| formula | case | theory | remark | new B-Si bond length in the product [angstrom] | new H-Si bond length in the product [angstrom] |
|---|---|---|---|---|---|
| clean Si(001)-2×1 | reaction BH3(g) → BH2* + H* (dissociative adsorption) at neighbouring atoms of two dimers in one row (bare Si and bare Si), 2.36 nm² cell | r2SCAN+rVV10 | the path was followed in a higher electronic state | 1.92 | 1.49 |